protolytic elimination of HCl from GeCl<sub>4</sub> + PH<sub>3</sub> to form GeCl<sub>3</sub>PH<sub>2</sub> in the gas phase by ωB97X-D3(BJ) -> entropy of reaction at 298 K and 1 bar 17.4 J/(mol K), ZPE contribution to the enthalpy of reaction -1.8 kJ mol⁻¹
protolytic elimination of H<sub>2</sub> from SiHCl<sub>2</sub>N(CH<sub>3</sub>)<sub>2</sub> + HCl to form SiCl<sub>3</sub>N(CH<sub>3</sub>)<sub>2</sub> in the gas phase by ωB97X-D3(BJ) -> entropy of reaction at 298 K and 1 bar -31.5 J/(mol K), ZPE contribution to the enthalpy of reaction -9.4 kJ mol⁻¹
protolytic elimination of CH<sub>4</sub> from SiCl<sub>3</sub>CH<sub>3</sub> + HCl to form SiCl<sub>4</sub> in the gas phase by ωB97X-D3(BJ) -> entropy of reaction at 298 K and 1 bar -18.0 J/(mol K), ZPE contribution to the enthalpy of reaction 6.9 kJ mol⁻¹
the gas-phase ligand exchange Sc(C2H5)Cl2 + Zn(C2H5)2 → Sc(C2H5)2Cl + Zn(C2H5)Cl by ωB97X-D3(BJ) -> entropy of reaction at 298 K and 1 bar -5.9 J/(mol K), ZPE contribution to the enthalpy of reaction -3.4 kJ mol⁻¹
vapor-phase ligand metathesis of SiHCl<sub>3</sub> with In(CH<sub>3</sub>)<sub>3</sub> giving SiCl<sub>3</sub>CH<sub>3</sub> and InH(CH<sub>3</sub>)<sub>2</sub> by ωB97X-D3(BJ) -> entropy of reaction at 298 K and 1 bar -14.8 J/(mol K), ZPE contribution to the enthalpy of reaction -1.9 kJ mol⁻¹
insertion TiF<sub>4</sub>(g) + SiHCl(g) → Ti(SiHClF)F<sub>3</sub>(g) by ωB97X-D3(BJ) -> entropy of reaction at 298 K and 1 bar -135.7 J/(mol K), ZPE contribution to the enthalpy of reaction 9.8 kJ mol⁻¹
the gas-phase oxidative addition Rh(CH2CHCH2)(CO) + H2S → RhH(CH2CHCH2)(SH)(CO) by ωB97X-D3(BJ) -> entropy of reaction at 298 K and 1 bar -154.9 J/(mol K), ZPE contribution to the enthalpy of reaction 9.3 kJ mol⁻¹
gas-phase reaction Ru(C2H5)Cp(CO)2 + Si(CH3)(OSiH3)3 → Ru(CH3)Cp(CO)2 + Si(OSiH3)3(CH2CH3), second reactant: a molecular model of a methyl; surface modeled: a low-k organosilicate by ωB97X-D3(BJ) -> entropy of reaction at 298 K and 1 bar 11.2 J/(mol K), ZPE contribution to the enthalpy of reaction -0.3 kJ mol⁻¹
the gas-phase ligand exchange InF3 + SiCl4 → InClF2 + SiCl3F by ωB97X-D3(BJ) -> entropy of reaction at 298 K and 1 bar 18.4 J/(mol K), ZPE contribution to the enthalpy of reaction 1.7 kJ mol⁻¹
RuH<sub>2</sub>(PF<sub>3</sub>)<sub>4</sub> + CH<sub>3</sub> → RuH(PF<sub>3</sub>)<sub>4</sub> + CH<sub>4</sub> (abstraction, gas phase) by ωB97X-D3(BJ) -> entropy of reaction at 298 K and 1 bar -4.6 J/(mol K), ZPE contribution to the enthalpy of reaction 17.4 kJ mol⁻¹
bimolecular gas-phase exchange RuF₅ + Zn(C₂H₅)₂ → Ru(C₂H₅)F₄ + Zn(C₂H₅)F by ωB97X-D3(BJ) -> entropy of reaction at 298 K and 1 bar 10.4 J/(mol K)